{"formula": "substrate-free Hf0.5Zr0.5O2 film 2 cation layers thick, cut parallel to the (001) plane of the tetragonal P42/nmc crystal", "case": "Miller indices referred to a 3.6 × 3.6 × 5.2 Å cell, alternating Hf and Zr planes, 2 O each replaced by 2 F per surface per 26 Å² cell", "xc": "r2SCAN+rVV10", "remark": "not checked against measurements; the film left that phase as it relaxed, and what it became depends on the search", "surface excess energy per unit area, averaged over the top and bottom surfaces and referenced to the crystal and free HF and H2O at 0 K [J/m2]": -1.398, "formation energy relative to bulk monoclinic P21/c and gas-phase HF and H2O at 0 K [meV per cation]": -1023.7, "absolute vacuum-level difference between the two surfaces [eV]": 0.00}
{"formula": "substrate-free HfO2 film 8 cation layers thick, cut parallel to the (101) plane of the tetragonal P42/nmc crystal", "case": "bare slab, lateral cell dimensions optimized, areas based on the original cut, indices in the 3.6 × 3.6 × 5.2 Å basis", "xc": "PBEsol on r2SCAN+rVV10 geometries", "remark": "not checked against measurements; the film left that phase as it relaxed, and what it became depends on the search", "slab energy in excess of the bulk crystal divided by the total area of both surfaces [J/m2]": 0.673, "ΔE vs. bulk monoclinic (P21/c) [meV per cation]": 252.2, "absolute vacuum-level difference between the two surfaces [eV]": 0.00}